Calculated properties

According to DFT (PBEsol), the band of the bend of OH bonded to Ga and In (the 2nd highest in wavenumber of 3 such; one mode per cell) at the reacting site after the step O-H* + O-AlCl2* → (O)2AlCl* + HCl (earlier: AlCl3 monomer binds at O-H and loses Cl as HCl) on amorphous InGaZnO4 with 6.9 OH per nm² (1.2 nm² cell) (remark: such values missed their lab check in r2SCAN+rVV10; one small patch, and a learned potential made the glass; other bonds also changed, which the equation doesn't show; the product may have lower forms) has a harmonic wavenumber of 987 cm-1.
According to RPBE, C on Ge's site next to Sn on Ge's site in diamond-cubic Ge in Fd-3m (at the measured lattice, charge 0, C3v symmetry, local vibrational mode: the highest of 2, 2-fold degenerate) has a harmonic wavenumber (64-site cell, one k-point) of 544 cm-1.
At the r2SCAN+rVV10 level, the band of the bend of OH bonded to Si (the 2nd highest in wavenumber of 3 such; one mode per cell) at the reacting site after the step O-H* + SiMe3(NC4H8) → O-SiMe2(NC4H8)* + CH4 on amorphous SiO2 with a surface OH density of 4.1 nm⁻² (cell covering 1.5 square nanometres) (remark: such values missed their lab check in r2SCAN+rVV10; one small patch, and a learned potential made the glass; the product may have lower forms) shows a harmonic wavenumber of 1170 cm-1.
At the HSE06 at r2SCAN's lattice level, a vacancy–C defect pair (V_Al–C_Al) in α-Al2O3 (charge +2, C1 but nearly C3 symmetry, local vibrational mode: the highest of 3) (remark: its lab check passed, but had no case like this; the ground state's spin is unsure) shows a harmonic wavenumber of 1507 cm-1.
According to rev-vdW-DF2, the band of the N-H stretch of hydrogen-bonded NH2 bonded to Hf and Si (the lower in wavenumber of 2 such; one mode per cell) at the reacting site after the step N-HfCl(NH2)2* + NH3 → N-Hf(NH2)3* + HCl (earlier: HfCl4 binds at N-H and loses Cl as HCl, then NH3 replaces the grafted group's Cl with NH2, releasing HCl (twice)) on (0001) surface of β-Si3N4 bearing 6.0 NH2 and 6.0 NH per square nanometer (cell covering 1.5 square nanometres) (remark: such values missed their lab check in r2SCAN+rVV10; the product may have lower forms) has a harmonic wavenumber of 3139 cm-1.
According to r2SCAN+rVV10, a gain peak (mostly the C-C stretch of CH bonded to two C and Pt; the 2nd highest in wavenumber of 3 such) in the infrared difference spectrum (after less before, reacting groups only, field normal to the surface, 20 cm-1 line width) of the step Pt(MeCp)Me3 → Pt(MeCp)Me2* + Me* on p(2×2)-O on Ru(0001) at a quarter monolayer in hcp hollows (cell covering 1.0 square nanometres) (remark: such values missed their lab check in r2SCAN+rVV10; the product may have lower forms) has a harmonic wavenumber of 1360 cm-1.
According to RPBE at r2SCAN's lattice, a Si–Li defect pair (Si_Ga–Li_Ga) in beta-Ga2O3 (charge +1, at a 4-fold site of Ga, C1 symmetry, local vibrational mode: the highest of 3, mainly a stretch of O-Si) (remark: its lab check passed, but had no case like this) has a harmonic wavenumber of 960 cm-1.
At the RPBE at r2SCAN's lattice level, a H–Zr defect pair (H_i–Zr_Hf) in HfO2 in Pca2_1, orthorhombic (charge -1, C1 symmetry, local vibrational mode: the highest of 3) shows a harmonic wavenumber of 1556 cm-1.
At the r2SCAN+rVV10 level, the band of the bend of CH bonded to two C and Hf (mixed with the skeletal bend at CH bonded to two C and Hf; the 6th highest in wavenumber of 6 such; 4 modes per cell) at the reacting site after the step HfCp(NMe2)3 → Hf(C5H5)(NMe2)2* + NMe2* on adsorbate-free Si(100) with tilted dimers in a p(2×2) arrangement (cell covering 1.2 square nanometres) (remark: the product may have lower forms) shows a harmonic wavenumber (intensity-weighted mean) of 840 cm-1 and a harmonic wavenumber with D in place of H of 647 cm-1.
According to r2SCAN+rVV10, the band of the antisymmetric Si-C stretch of CH3 bonded to Si (mixed with the rock of CH3 bonded to Si; 2 modes per cell) at the reacting site after the step SiMe3(NMe2) → SiMe3* + NMe2* on pristine Al(111) (cell covering 1.1 square nanometres) (remark: such values missed their lab check in r2SCAN+rVV10; the product may have lower forms) has a harmonic wavenumber (intensity-weighted mean) of 674 cm-1 and a harmonic wavenumber with D in place of H of 528 cm-1.
According to HSE06 at r2SCAN's lattice, a N interstitial defect (N_i) in GaAs (charge 0, C2v symmetry, local vibrational mode: the 3rd highest of 3, mostly of atoms other than the defect's N) (remark: may lie within the host's longitudinal optical band) has a harmonic wavenumber (64-site cell, one k-point) of 295 cm-1.
At the rev-vdW-DF2 level, the band of the umbrella of CH3 bonded to three Mo (mixed with the antisymmetric deformation of CH3 bonded to three Mo; one mode per cell) at the reacting site before the step Me* + H* → CH4 (earlier: CH4 dissociates at a bond to H) on pristine Mo(110) (cell covering 1.1 square nanometres) (remark: such values missed their lab check in r2SCAN+rVV10) shows a harmonic wavenumber of 1219 cm-1.
According to r2SCAN meta-GGA, As-site O (O_As) in AlAs (charge +1, C3v symmetry, local vibrational mode: the 4th highest of 5, in a phonon gap) (remark: its lab check passed, but had no case like this; the structure may be metastable in r2SCAN) has a harmonic wavenumber of 269 cm-1 and a harmonic wavenumber (¹⁸O in place of ¹⁶O at the defect's O) of 260 cm-1.
At the HSE06 at r2SCAN's lattice level, a Be–Cd defect pair (Be_i–Cd_Ga) in GaN (charge +1, C1 but nearly Cs symmetry, local vibrational mode: the 2nd highest of 7) shows a harmonic wavenumber of 838 cm-1.
At the PBEsol at r2SCAN's lattice level, a Si–Ga defect pair (Si_Zr–Ga_Zr) in monoclinic ZrO2 in P2_1/c, monoclinic (charge -1, C1 symmetry, local vibrational mode: the 2nd highest of 3) (remark: its lab check passed, but had no case like this) shows a harmonic wavenumber of 839 cm-1.
At the RPBE at r2SCAN's lattice level, Zn-site Al (Al_Zn) in ZnO (charge +1, C3v symmetry, local vibrational mode: the 2nd highest of 5, mainly a stretch of O-Al) (remark: its lab check passed, but had no case like this) shows a harmonic wavenumber of 685 cm-1.
According to r2SCAN+rVV10, the band of the antisymmetric Mo-F stretch of F bonded to Mo and Rh (the higher in wavenumber of 2 such; one mode per cell) at the reacting site after the step MoF6 → MoF5* + F* on pristine Rh(111) (cell covering 1.0 square nanometres) (remark: such values missed their lab check in r2SCAN+rVV10; the product may have lower forms) has a harmonic wavenumber of 495 cm-1.
At the RPBE at r2SCAN's lattice level, a Li–B defect pair (Li_Al–B_Al) in AlN (charge -2, C1 symmetry, local vibrational mode: the only one, mainly a stretch of N-B) (remark: may lie within the host's longitudinal optical band) shows a harmonic wavenumber of 904 cm-1.
According to r2SCAN+rVV10, the band of the rock of CH3 bonded to Si (mixed with the rock of CH3 bonded to Si and W; the lower in wavenumber of 2 such; one mode per cell) at the reacting site after the step SiMe3(NMe2) → SiMe3* + NMe2* on pristine W(110) (cell covering 1.1 square nanometres) (remark: such values missed their lab check in r2SCAN+rVV10; the product may have lower forms) has a harmonic wavenumber of 723 cm-1 and a harmonic wavenumber with D in place of H of 535 cm-1.
At the DFT (PBEsol) level, the band of the skeletal bend at N bonded to two C and two Ir (mixed with the skeletal bend at Ir bonded to 9 Ir and N; the 3rd highest in wavenumber of 3 such; one mode per cell) at the reacting site before the step SiMe3* → SiMe2* + Me* (earlier: SiMe3(NMe2) dissociates at its bond to NMe2) on pristine Ir(111) (cell covering 1.0 square nanometres) (remark: such values missed their lab check in r2SCAN+rVV10) shows a harmonic wavenumber of 332 cm-1.
According to r2SCAN+rVV10, the band of the bend of CH bonded to two C and Ru (the 2nd highest in wavenumber of 6 such; one mode per cell) at the reacting site after the step RuCp2 → Ru(C5H5)* + C5H5* on pristine Ta(110) (cell covering 1.2 square nanometres) (remark: such values missed their lab check in r2SCAN+rVV10; the product may have lower forms) has a harmonic wavenumber of 1277 cm-1 and a harmonic wavenumber with D in place of H of 1001 cm-1.
At the HSE06 at r2SCAN's lattice level, a Si–Ge defect pair (Si_In–Ge_In) in c-In2O3 (charge +2, C1 symmetry, local vibrational mode: the 3rd highest of 5 found about its light atoms) (remark: its lab check passed, but had no case like this) shows a harmonic wavenumber of 753 cm-1.
According to RPBE at r2SCAN's lattice, a vacancy of Se next to interstitial H in zinc-blende ZnSe in F-43m (charge -1, C2v symmetry, local vibrational mode: the 2nd highest of 3, a bend or wag of H across its bonds to Zn and Zn) (remark: the cell may be too small) has a harmonic wavenumber (64-site cell, one k-point) of 591 cm-1.
At the r2SCAN meta-GGA level, an O–F defect pair (O_i–F_C) in 4H-SiC in P6_3mc, hexagonal (4H polytype, charge 0, Cs symmetry, local vibrational mode: the only one, an asymmetric Si-O-Si stretch) (remark: may lie within the host's longitudinal optical band) shows a harmonic wavenumber of 1011 cm-1, a harmonic wavenumber (96-site cell, one k-point) of 1027 cm-1 and a harmonic wavenumber (¹⁸O in place of ¹⁶O at the defect's O) of 973 cm-1.